Calculated properties

| Compound | System | Functional | Remark | Result |
|---|---|---|---|---|
| the reaction NH3* → NH2* + H* on Mo(110) precovered with 1.7 acac per nm² | 1.75 nm² cell, acac: acetylacetonate | rev-vdW-DF2 | the search may have missed a lower arrangement of the layer | transition-state N–H bond length for the bond being broken 1.37 angstrom; magnitude of the imaginary vibrational wavenumber at the saddle point, slab kept rigid 1293 cm⁻¹; net Bader charge on the adsorbate in the activated complex -0.31 e; ZPE(TS) − ZPE(reactant state) -0.19 eV |
| reaction Hf(CH3O)(MeCp)2(NH)* → Hf(CH3OH)(MeCp)2N* on Hf/N-terminated HfN(100) | - | rev-vdW-DF2 | - | transition-state N–H bond length for the bond being broken 1.55 angstrom; oxygen-hydrogen distance in the activated complex (bond being formed) 1.13 angstrom; magnitude of the imaginary vibrational wavenumber at the saddle point, slab kept rigid 717 cm⁻¹; net Bader charge on the adsorbate in the activated complex -0.78 e; ZPE(TS) − ZPE(reactant state) -0.05 eV |